DFT results

SevenNet-0 (machine-learned potential) run on Rb4AuH3 (space group Fmmm) finished: average volume per atom = 34 Å³ per atom
EAM (force field) run on Pd₅Au₂Cu (space group I4/mmm, no. 139), uniaxially strained by +1.5% along [100] finished: average volume per atom = 15 Å³ per atom
MACE-MPA-0 (machine-learned potential) run on ScRu2 (space group Fd-3m) finished: average volume per atom = 17 Å³ per atom
WC run on Sc4AuCu2Zn (space group R-3m) finished: average volume per atom = 18 Å³ per atom